Calculated properties

compound  space group  system  theory  remark  solution energy at the solubility limit [eV]  volume change of the host lattice [Å³ per solute atom]
Ti2AlN  P63/mmc  dilute Sn solute  r2SCAN meta-GGA  it replaces Al  -0.29  3.3
orthorhombic NbVP  Pnma  dilute O_P center  r2SCAN meta-GGA  -  2.30  -2.5